Simulation summary

Hg3PbS4 (P-43m) was studied in HSE (remark: doubtful: the cell and its end members may not have kept one structure), where its mixing energy relative to HgS and PbS in the F-43m structure equals 23.33 meV atom⁻¹.